Computed values

Q: What does transition-state theory on r2SCAN+rVV10 give for the reaction pyrrole → NC4H4* + H* (by N-H scission, opening one of the surface's Si-O bonds) on amorphous SiO2 with 4.1 OH/nm² (1.45 nm² surface unit cell, gas-phase pressure of 10 Pa) (remark: this method missed its lab check on sticking probabilities; one patch of a glass that a learned potential made; the adsorbed and transition states count from slightly different forms of the surface; the product can fall back, so it assumes a further step that takes 1 s; the slab has a lower form; with estimated vibrations)?
A: The log10 of the net rate per site in s⁻¹ at 150 °C, for this reaction in the absence of competing ones is -15.4, the log10 of the net rate per site in s⁻¹ at 250 °C, for this reaction in the absence of competing ones is -13.0, the log10 of the net rate per site in s⁻¹ at 350 °C, for this reaction in the absence of competing ones is -13.0 and the log10 of the net rate per site in s⁻¹ at 450 °C, for this reaction in the absence of competing ones is -13.1.

Task: estimate the transition-state theory on HSE06-D3(BJ)//r2SCAN+rVV10 result for the reaction O-H* + MoO2Cl2 → O-MoO2Cl* + HCl at a full inhibitor layer of chlorotrimethylsilane (bound by SiMe3Cl + H* → SiC3H9* + HCl; 2.7 per nm²) on amorphous Al2O3 with 7.2 OH/nm² (1.11 nm² surface unit cell, gas-phase pressure of 10 Pa) (remark: not checked against measurements; one patch of a glass that a learned potential made; the slab has a lower form; with estimated vibrations).
Answer: log10 of the net rate per site in s⁻¹ at 250 °C, for this reaction in the absence of competing ones -1.0, log10 of the net rate per site in s⁻¹ at 400 °C, for this reaction in the absence of competing ones -1.1 and log10 of the net rate per site in s⁻¹ at 550 °C, for this reaction in the absence of competing ones -1.1

Q: What does transition-state theory on optB88-vdW//r2SCAN+rVV10 give for the reaction pyrrole → NC4H4* + H* (by N-H scission, with the H going to the surface's N) on bare TiN(100) (1.16 nm² cell, gas at 10 Pa) (remark: r2SCAN+rVV10 missed its lab check on sticking probabilities; the product can fall back, so it assumes a further step that takes 1 s)?
A: The log10 of the net rate per site in s⁻¹ at 150 °C, for this reaction in the absence of competing ones is -7.3, the log10 of the net rate per site in s⁻¹ at 250 °C, for this reaction in the absence of competing ones is -8.3, the log10 of the net rate per site in s⁻¹ at 350 °C, for this reaction in the absence of competing ones is -9.0 and the log10 of the net rate per site in s⁻¹ at 450 °C, for this reaction in the absence of competing ones is -9.4.

Task: estimate the transition-state theory on rev-vdW-DF2//r2SCAN+rVV10 result for the reaction Hf(NEtMe)4 → Hf(NEtMe)3* + NEtMe* (Hf(NEtMe)4 = tetrakis(ethylmethylamido)hafnium) at a full inhibitor layer of 3-hexyne (bound by hexyne → C6H9* + ½ H2; 3.4 per nm²), less one molecule per cell, on W(110) (clean surface) (1.48 nm² surface unit cell, gas-phase pressure of 10 Pa) (remark: not checked against measurements; from a constrained structure, not a true saddle; the final products' energy is unknown; with estimated vibrations).
Answer: log10 of the net rate per site in s⁻¹ at 150 °C, for this reaction in the absence of competing ones -56.3, log10 of the net rate per site in s⁻¹ at 250 °C, for this reaction in the absence of competing ones -46.9 and log10 of the net rate per site in s⁻¹ at 350 °C, for this reaction in the absence of competing ones -40.5

Task: estimate the transition-state theory on HSE06-D3(BJ)//r2SCAN+rVV10 result for the reaction [C4H10O3P]H* + Hf(NMe2)4 → [C4H10O3P]Hf(NMe2)3* + HNMe2 (Hf(NMe2)4 = tetrakis(dimethylamido)hafnium) at a full inhibitor layer of butylphosphonic acid (bound by BuPO3H2 + OH* → PC4H10O3* + H2O; 3.4 per nm²), less one molecule per cell, on amorphous TiO2 with 4.1 OH per nm² (1.46 nm² cell, gas at 10 Pa) (remark: not checked against measurements; an upper limit; one patch of a glass that a learned potential made; the reference layer relaxed to a lower form; with estimated vibrations).
Answer: log10 of the net rate per site in s⁻¹ at 150 °C, for this reaction in the absence of competing ones 4.1, log10 of the net rate per site in s⁻¹ at 250 °C, for this reaction in the absence of competing ones 4.1 and log10 of the net rate per site in s⁻¹ at 350 °C, for this reaction in the absence of competing ones 4.0

Task: estimate the transition-state theory on rev-vdW-DF2//r2SCAN+rVV10 result for the reaction MoO2Cl2 → MoO2Cl* + Cl* on bare Co(0001) (0.84 nm² cell, gas at 10 Pa) (remark: this method missed its lab check on sticking probabilities; an upper limit; no saddle was found).
Answer: log10 of the net rate per site in s⁻¹ at 150 °C, for this reaction in the absence of competing ones 4.3, log10 of the net rate per site in s⁻¹ at 250 °C, for this reaction in the absence of competing ones 4.2, log10 of the net rate per site in s⁻¹ at 350 °C, for this reaction in the absence of competing ones 4.2 and log10 of the net rate per site in s⁻¹ at 450 °C, for this reaction in the absence of competing ones 4.1

Q: What does transition-state theory on rev-vdW-DF2//r2SCAN+rVV10 give for the reaction Hf(NMe2)4 → C8H23HfN4* + H* (by C-H scission; Hf(NMe2)4 = tetrakis(dimethylamido)hafnium) at a full inhibitor layer of butanal (bound by butanal → C4H7O* + ½ H2; 5.9 per nm²) on bare Mo(110) (1.54 nm² cell, gas at 10 Pa) (remark: not checked against measurements; a higher saddle may lie on the way; a product has no bond to the surface, and might desorb; with estimated vibrations)?
A: The log10 of the net rate per site in s⁻¹ at 150 °C, for this reaction in the absence of competing ones is -38.3, the log10 of the net rate per site in s⁻¹ at 250 °C, for this reaction in the absence of competing ones is -32.2 and the log10 of the net rate per site in s⁻¹ at 350 °C, for this reaction in the absence of competing ones is -28.0.

Q: What does transition-state theory on rev-vdW-DF2//r2SCAN+rVV10 give for the reaction O-H* + HfCl4 → O-HfCl3* + HCl on hydroxylated monoclinic ZrO2(-111) with 4.5 bridging OH nm⁻² (1.33 nm² surface unit cell, gas-phase pressure of 10 Pa) (remark: this method missed its lab check on sticking probabilities; a higher saddle may lie on the way; an unconfirmed saddle; includes a rearrangement of the surface; the saddle covers only part of the step; the saddle may be that of another motion; with estimated vibrations)?
A: The log10 of the net rate per site in s⁻¹ at 150 °C, for this reaction in the absence of competing ones is 0.8, the log10 of the net rate per site in s⁻¹ at 250 °C, for this reaction in the absence of competing ones is 3.3, the log10 of the net rate per site in s⁻¹ at 350 °C, for this reaction in the absence of competing ones is 4.0 and the log10 of the net rate per site in s⁻¹ at 450 °C, for this reaction in the absence of competing ones is 4.0.

Task: estimate the transition-state theory on optB88-vdW//r2SCAN+rVV10 result for the reaction N-H* + Hf(NMe2)4 → N-Hf(NMe2)3* + HNMe2 (Hf(NMe2)4 = tetrakis(dimethylamido)hafnium) at a full inhibitor layer of butyltrihydroxysilane (bound by Si(nBu)(OH)3 + NH2* → SiC4H11O3* + NH3; 3.4 per nm²), less one molecule per cell, on a-Si3N4 with an areal density of 4.3 per nm² for NH2 and 4.3 per nm² for NH (1.16 nm² surface unit cell, gas-phase pressure of 10 Pa) (remark: not checked against measurements; an unconfirmed saddle; its edge-sharing tetrahedra may be unusually reactive; one patch of a glass that a learned potential made; the reference layer relaxed to a lower form; the separated products may be too high; the slab has a lower form; with estimated vibrations).
Answer: log10 of the net rate per site in s⁻¹ at 150 °C, for this reaction in the absence of competing ones -10.5, log10 of the net rate per site in s⁻¹ at 250 °C, for this reaction in the absence of competing ones -7.2 and log10 of the net rate per site in s⁻¹ at 350 °C, for this reaction in the absence of competing ones -6.9

Task: estimate the transition-state theory on rev-vdW-DF2//r2SCAN+rVV10 result for the reaction Ru(EtCp)(dmpd) → C14H19Ru* + H* (by C-H scission; Ru(EtCp)(dmpd) = (2,4-dimethylpentadienyl)(ethylcyclopentadienyl)ruthenium) at a full inhibitor layer of butylphosphonic acid (bound by BuPO3H2 → PC4H10O3* + ½ H2; 5.7 per nm²) on Ru(0001) (clean surface) (1.57 nm² surface unit cell, gas-phase pressure of 10 Pa) (remark: not checked against measurements; a surface atom is drawn up, over an unknown barrier; from a constrained structure, not a true saddle; the final products' energy is unknown; the reference layer relaxed to a lower form; with estimated vibrations).
Answer: log10 of the net rate per site in s⁻¹ at 150 °C, for this reaction in the absence of competing ones -86.6, log10 of the net rate per site in s⁻¹ at 250 °C, for this reaction in the absence of competing ones -70.3 and log10 of the net rate per site in s⁻¹ at 350 °C, for this reaction in the absence of competing ones -59.1

Task: estimate the transition-state theory on r2SCAN+rVV10 result for the reaction O-[C3H9Si]* + HfCl4 → O-HfCl3* + [C3H9Si]Cl at a full inhibitor layer of (dimethylamino)trimethylsilane (bound by SiMe3(NMe2) + H* → SiC3H9* + C2H7N; 3.9 per nm²) on amorphous Ta2O5 with 4.7 OH/nm² (1.27 nm² surface unit cell, gas-phase pressure of 10 Pa) (remark: not checked against measurements; a higher saddle may lie on the way; one patch of a glass that a learned potential made; the slab has a lower form; with estimated vibrations).
Answer: log10 of the net rate per site in s⁻¹ at 150 °C, for this reaction in the absence of competing ones -25.6, log10 of the net rate per site in s⁻¹ at 250 °C, for this reaction in the absence of competing ones -20.8 and log10 of the net rate per site in s⁻¹ at 350 °C, for this reaction in the absence of competing ones -17.5

Task: estimate the transition-state theory on rev-vdW-DF2//r2SCAN+rVV10 result for the reaction MoCl5 → MoCl4* + Cl* at a full inhibitor layer of butylphosphonic acid (bound by BuPO3H2 → PC4H10O3* + ½ H2; 5.4 per nm²) on bare Cu(111) (1.48 nm² cell, gas at 10 Pa) (remark: not checked against measurements; a higher saddle may lie on the way; a lower path may exist; from a constrained structure, not a true saddle; the adsorbed precursor is ionized, so this holds only at about one per cell; the inhibitors move aside, over an unknown barrier; the product can fall back, so it assumes a further step that takes 1 s; the top may be a constrained point on the way into the layer; with estimated vibrations).
Answer: log10 of the net rate per site in s⁻¹ at 250 °C, for this reaction in the absence of competing ones -29.8, log10 of the net rate per site in s⁻¹ at 400 °C, for this reaction in the absence of competing ones -26.2 and log10 of the net rate per site in s⁻¹ at 550 °C, for this reaction in the absence of competing ones -23.8